| Crystal | System | Theory | Remark | Formation energy (against Al(s)) [eV] |
|---|---|---|---|---|
| Al atom adsorbed on Mo(110) at an Al precoverage of 14.3 nm⁻² | lateral cell area: 1.75 nm² | rev-vdW-DF2 | this method missed its lab check on clean surfaces | -0.02 |